* CaAu6Zn [P4/mmm]: r2SCAN meta-GGA permittivity at 633 nm (ε1) -14, permittivity at 633 nm (ε2) 13